1. α-aluminium oxide (#167), C_Al–Y_Al complex, charge -1, C1 symmetry, local vibrational mode: the 2nd highest of 2 found about its light atoms: DFT (r2SCAN) (remark: its lab check passed, but had no case like this; the structure may be metastable in r2SCAN; may lie within the host's longitudinal optical band) harmonic wavenumber ν̃ 903 cm^-1, vibrational frequency in the harmonic approximation with the defect's C labelled as ¹³C rather than ¹²C 888 cm^-1